PBEsol on rescaled r²SCAN geometries gives a free-standing 1.38 nm thick (010) film of PdSi in Pnma (8 atomic layers) (remark: not checked against measurements) an E − E_bulk per atom at 0 K of 0.210 eV atom⁻¹ and an effective surface energy γ_eff at 0 K (excess energy per nominal area) of 1.59 J/m².

r²SCAN gives a freestanding nanowire (growth direction [111], diameter 0.81 nm) of OsAl in Pm-3m, #221 (modeled as a periodic Al10Os10 cell of 20 atoms) (remark: not checked against measurements; partly reconstructed from the ideal cut; magnetic here, unlike the bulk, perhaps spuriously) an E − E_bulk per atom at 0 K of 1.168 eV atom⁻¹ and an effective surface energy γ_eff at 0 K (excess energy per nominal area) of 2.82 J/m².

PBEsol on rescaled r²SCAN geometries gives a free-standing 0.48 nm diameter [110] nanowire of Al3Zr in I4/mmm (D023 structure, 6 atoms per repeat, as Al4Zr2) (remark: not checked against measurements) a formation energy per atom relative to the bulk compound at 0 K (chemical potential of excess atoms taken from zirconium metal) of 1.755 eV atom⁻¹ and an excess energy per unit nominal surface area at 0 K with metallic zirconium as the reference for surplus atoms of 1.98 J/m².

PBEsol on rescaled r²SCAN geometries gives a free-standing (010) slab, 0.93 nm thick, of RhSi in Pnma, #62 (6-layer slab) (remark: not checked against measurements) an E − E_bulk per atom at 0 K of 0.368 eV atom⁻¹ and an effective surface energy γ_eff at 0 K (excess energy per nominal area) of 2.02 J/m².

PBEsol on rescaled r²SCAN geometries predicts that a free-standing 1.08 nm diameter [2-1-10] nanowire of Ta2N in P-3m1 (21 atoms per repeat, as Ta14N7) (remark: not checked against measurements) has an E − E_bulk per atom at 0 K of 0.951 eV atom⁻¹ and an effective surface energy γ_eff at 0 K (excess energy per nominal area) of 3.10 J/m².

r²SCAN gives a free-standing (0001) slab, 3.94 nm thick, of Ti in P6_3/mmc, #194 (17-layer slab) (remark: not checked against measurements; magnetic here, unlike the bulk, perhaps spuriously) an E − E_bulk per atom at 0 K of 0.108 eV atom⁻¹ and an effective surface energy γ_eff at 0 K (excess energy per nominal area) of 1.98 J/m².

RPBE on rescaled r²SCAN geometries predicts that a free-standing (001) slab, 0.45 nm thick, of Cu3Al in Pmmn, #59 (4-layer slab, symmetric Al/Cu termination with the cut plane 0.77 Å above the nearest Cu layer beneath it, a shorter than b) (remark: not checked against measurements) has an E − E_bulk per atom at 0 K of 0.393 eV atom⁻¹ and an effective surface energy γ_eff at 0 K (excess energy per nominal area) of 1.12 J/m².

r²SCAN on rescaled PBEsol geometries gives a freestanding nanowire (growth direction [110], diameter 0.87 nm) of Co in Fm-3m, #225 (14 atoms in one repeat length) (remark: not checked against measurements) an E − E_bulk per atom at 0 K of 0.820 eV atom⁻¹ and an effective surface energy γ_eff at 0 K (excess energy per nominal area) of 2.67 J/m².

RPBE on rescaled r²SCAN geometries predicts that a free-standing (111) slab, 1.09 nm thick, of Nb3Al in Pm-3n, #223 (15 atomic layers, symmetric Al termination) (remark: not checked against measurements) has a formation energy per atom relative to the bulk compound at 0 K (chemical potential of excess atoms taken from aluminum metal) of 0.340 eV atom⁻¹ and an excess energy per unit nominal surface area at 0 K with metallic aluminum as the reference for surplus atoms of 1.66 J/m².

RPBE on rescaled r²SCAN geometries gives a free-standing (10-10) slab, 0.78 nm thick, of TaSi2 in P6_222, #180 (11-layer slab, Si-terminated on both sides, outermost Si–Si interlayer spacing 0.66 Å before relaxation) (remark: not checked against measurements) a per-atom excess energy E_exc vs. bulk (0 K, extra atoms vs. diamond Si) of 0.419 eV atom⁻¹ and a surface energy per nominal area at 0 K (excess atoms referenced to diamond-cubic Si) of 1.79 J/m².

r²SCAN gives a free-standing (111) slab, 2.4 nm thick, of Al2Sc in Fd-3m, #227 (slab of 21 atomic layers cleaved to leave Al 1.64 Å above the underlying Sc plane on each face) (remark: not checked against measurements) a formation energy per atom relative to the bulk compound at 0 K (chemical potential of excess atoms taken from aluminum metal) of 0.092 eV atom⁻¹ and an excess energy per unit nominal surface area at 0 K with metallic aluminum as the reference for surplus atoms of 0.98 J/m².

PBEsol on rescaled r²SCAN geometries gives a free-standing 5.06 nm thick (110) film of NiAl in Pm-3m (25 atomic layers) (remark: not checked against measurements) an E − E_bulk per atom at 0 K of 0.052 eV atom⁻¹ and an effective surface energy γ_eff at 0 K (excess energy per nominal area) of 1.81 J/m².

r²SCAN gives a free-standing 1.1 nm thick (001) film of ZrSi2 in Cmcm (6 atomic layers) (remark: not checked against measurements) an E − E_bulk per atom at 0 K of 0.293 eV atom⁻¹ and an effective surface energy γ_eff at 0 K (excess energy per nominal area) of 1.54 J/m².

r²SCAN predicts that a free-standing (111) slab, 1.82 nm thick, of Nb in Im-3m, #229 (19-layer slab) (remark: not checked against measurements; magnetic here, unlike the bulk, perhaps spuriously) has an E − E_bulk per atom at 0 K of 0.311 eV atom⁻¹ and an effective surface energy γ_eff at 0 K (excess energy per nominal area) of 2.48 J/m².

RPBE on rescaled r²SCAN geometries predicts that a freestanding nanowire (growth direction [2-1-10], diameter 1.08 nm) of Ni2Al3 in P-3m1, #164 (modeled as a periodic Al16Ni11 cell of 27 atoms) (remark: not checked against measurements) has a formation energy per atom relative to the bulk compound at 0 K (chemical potential of excess atoms taken from nickel metal) of 0.568 eV atom⁻¹ and an excess energy per unit nominal surface area at 0 K with metallic nickel as the reference for surplus atoms of 1.75 J/m².

r²SCAN gives a freestanding nanowire (growth direction [100], diameter 0.44 nm) of HfN in Fm-3m, #225 (modeled as a periodic Hf3N3 cell of 6 atoms) (remark: not checked against measurements; magnetic here, unlike the bulk, perhaps spuriously) an E − E_bulk per atom at 0 K of 1.645 eV atom⁻¹ and an effective surface energy γ_eff at 0 K (excess energy per nominal area) of 2.54 J/m².